crystal, space group, system, functional, remark, result
bare (0001) face of ruthenium, -, "(3-aminopropyl)triethoxysilane adsorbed, 1.01 nm² cell, gas at 10 Pa", transition-state theory on r2SCAN+rVV10, crowded by its periodic images, "log10(θ) at adsorption-desorption equilibrium for the intact molecule, 250 °C, reactions ignored 0.0"
H3O⁺-assisted Si–O bond scission of Si(OH)3-OH by aqueous HF, -, "3 further explicit waters, etchant at 1 mol/L, its parts already together, an alternative to the lowest path found, associative path", ωB97M-V/C-PCM//B3LYP-D4, this method missed its lab check, ΔG‡ at 25 °C (maximum rise in G from the reactants or any prior minimum) 67.8 kJ/mol
interstitial H near the interface of amorphous Al2O3 on amorphous InGa3Zn2O8, -, "0.6 Å into the amorphous InGa3Zn2O8 from interface 1, bonded to 1 O at charge +1, bonded to 1 Zn at charge -1", HSE06, one site in one model; one charge is only metastable; the glass itself may hold the carrier; this method missed its lab check; includes rebonding, configuration coordinate displacement ΔQ for the +1/-1 transition 8.2 amu^½ Å
Al substituting for Ru at the Σ3 (112)[1-10] symmetric tilt grain boundary in CsCl-type RuAl, -, 1.15 solute atoms per nm², LAK + Landauer transport, the same calculation in r2SCAN missed its lab check on pure metals' clean boundaries; may not be converged, added area-specific resistance vs. the undoped boundary 0.227 fΩ m²; RA 0.924 fΩ m²; average electron reflection coefficient 55.7 %; area-normalized Landauer conductance 0.6034 ×10¹⁵ S/m²
aqueous ligand substitution [SbF2(OH)2]⁻ + HF → [SbF3(OH)]⁻ + H2O, -, -, ωB97M-V/SMD//B3LYP-D4 with no outer waters, "not checked against measurements, and ωB97M-V/SMD's mean absolute error on binding constants is 8.1 log units", log10(K_eq) at T = 25 °C 7.4; ΔG°_rxn(25 °C) -42.2 kJ/mol
"one Al atom on free-standing pristine monolayer h-BN, at 4% biaxial tension", -, -, RPBE on r2SCAN+rVV10 geometries, the same calculation in r2SCAN+rVV10 missed its lab check, "E_bind at the most favourable binding site, free-atom reference, positive when bound 0.00 eV; ΔE_TS for atom permeation, referenced to the gas-phase atom 5.01 eV"
oxidation of the Si–H bond in SiF3-H by peracetic acid in aqueous solution, -, "3 further explicit waters, etchant at 1 mol/L, multistep oxidation", B3LYP-D4/C-PCM, "this method missed its lab check; B3LYP-D4 and ωB97M-V disagree, so the saddle may be misplaced", rise in G at 25 °C evaluated between the same two points as the ωB97M-V barrier 43.1 kJ/mol
wurtzite-type Al0.75Sc0.25N with lanthanum substituted on 12.5% of the cation sites, -, "stress-free, one quasi-random Al30Sc12La6N48 cell, single domain", r2SCAN, not checked against measurements, elastic constant C11 240 GPa; elastic constant C12 130 GPa; elastic constant C13 114 GPa; elastic constant C33 219 GPa; elastic constant C44 77 GPa
"4H-SiC(0001), with one OH on each top Si atom", -, "ordered monolayer of the silanetriol C18H40O3Si (O-H* + R-Si(OH)3 → O-Si(OH)2R* + H2O, R = octadecyl)", BEEF-vdW on rev-vdW-DF2 geometries, "not checked against measurements; on the hexagonally stacked one of this polytype's two terraces; the silanes aren't cross-linked; a small difference, which magnifies errors", differential reaction energy per molecule from 4.07 to 4.88 molecules/nm² (negative = favorable) 3.2 eV
quartz (silica), P3221, "Tc atom occupying a Si lattice site (Tc_Si), in its lowest form at each charge", HSE06, the supercell may bias an open shell's anisotropy; not checked against measurements, "linear strain dependence of the formation energy under in-plane biaxial tension on (001), defect charge -1, Fermi level pinned at the valence band edge -101 meV/%; minimum ∂E_form/∂ε over orientations, uniaxial tension along [100] with lateral relaxation, charge state -1, Fermi level at E_v -71 meV/%; strain coefficient of the formation energy (tension positive) for uniaxial loading along [100] with free lateral relaxation, most positive over orientations, charge -1, Fermi level at E_V -9 meV/%"
the Sc adatom on Al/Sc-terminated C15 Al2Sc(110), -, "ideal cut, lowest-energy termination", r2SCAN, not checked against measurements; its lowest form is Sc on Al's site plus Al adatom; uses lower magnetic states in which it wasn't relaxed; this ideal face wouldn't be stable in equilibrium, effective formation energy at 300 °C relative to the stoichiometric bulk crystal 0.59 eV
"In-Ga-Zn oxide (amorphous, 1:4:1 metal atomic ratio)", -, "O atom (bonded to 3 Ga; 3.87 Å from the defect) at interstitial H (charge -1; as H on metal; nearest metals Ga at 1.6 Å, Ga at 1.7 Å, Ga at 2.9 Å, Ga at 3.1 Å and Ga at 3.2 Å)", r2SCAN, such values missed their lab check; a learned potential made the glass; usually not the lowest form at this charge, ¹⁷O NMR quadrupolar coupling parameter C_Q 4.46 MHz; asymmetry η_Q of the quadrupole coupling tensor 0.53
β-Si3N4(0001) surface with 6.0 NH2 and 6.0 NH groups per nm², -, "etch step (*N)2(*NH)Si(NH2) + HBr(g) → (*N)2(*NH)SiBr + NH3(g) (HBr replacing NH2), 1.50 nm² cell", rev-vdW-DF2//r2SCAN+rVV10, not checked against measurements, "overall reaction energy, separated reactants to separated products -0.39 eV; final-state energy before desorption, relative to the separated reactants -0.64 eV; E_des(product) 0.25 eV"
wurtzite AlN with Lu on 25% of the cation sites, -, "stress-free, one quasi-random Al36Lu12N48 cell", PBEsol, the same calculation in r2SCAN+rVV10 missed its lab check, thickness-mode electromechanical coupling coefficient kt² 14.5 %
adsorbed SiBr3N(CH3)2 on Si-terminated NbSi2(10-12), -, -, detailed balance with unit sticking on r2SCAN+rVV10//rev-vdW-DF2, the same calculation in rev-vdW-DF2 missed its lab check on binding energies, log₁₀ of the desorption rate coefficient in s⁻¹ at 200 °C 10.5; log₁₀ of the desorption rate coefficient in s⁻¹ at 300 °C 11.8; log₁₀ of the desorption rate coefficient in s⁻¹ at 400 °C 12.7
clean TiN(100) surface, -, "reaction SiMe2Cl2 → SiMe2Cl* + Cl* (SiMe2Cl2 = dichlorodimethylsilane), 1.16 nm² cell, gas at 10 Pa", transition-state theory on r2SCAN+rVV10, "this method missed its lab check on sticking probabilities; a lower path may exist; the product can fall back, so it assumes a further step that takes 1 s", "log10(net TOF / s⁻¹) at 150 °C, without competing reactions 2.0; log10(net TOF / s⁻¹) at 250 °C, without competing reactions 1.6; log10(net TOF / s⁻¹) at 350 °C, without competing reactions 0.0; log10(net TOF / s⁻¹) at 450 °C, without competing reactions -1.8"